* CN* on Si-terminated IrSi(011) (setting with b < a < c): r2SCAN+rVV10//rev-vdW-DF2 (remark: the same calculation in rev-vdW-DF2 missed its lab check) E_form (ref. CH₄(g), NH₃(g), H₂(g)) 2.66 eV
* gaseous SeCl(NMe2), name: chloro(dimethylamido)selenium: ωB97M-V//ωB97X-D3(BJ) (remark: not checked against measurements; spin-contaminated) E(neutral) − E(anion) at the optimised anion geometry (weakly bound fragments) 4.14 eV
* the reaction MoO(H2O)(NH2)* → MoO(NH2)* + H2O* on Mo/N-terminated β-Mo2N(001): RPBE//rev-vdW-DF2 (remark: this method puts whole depositions too far uphill) reaction energy at infinite separation of the adsorbed species 0.01 eV
* Ge(111) with each top-layer Ge atom bearing one H, reaction Ge-H* + Hf(NMe2)4 → Ge-Hf(NMe2)3* + HNMe2 (ligand exchange on a hydrogen-ended surface), surface cell area 1.25 nm²: HSE06-D3(BJ)//r2SCAN+rVV10 (remark: not checked against measurements) pre-reaction adsorption energy, negative when bound -0.78 eV, net reaction energy including product desorption, from separated reactants to separated products -0.72 eV, E_rxn with the gaseous product still adsorbed, relative to the separated reactants -1.07 eV, desorption energy of the gaseous product 0.35 eV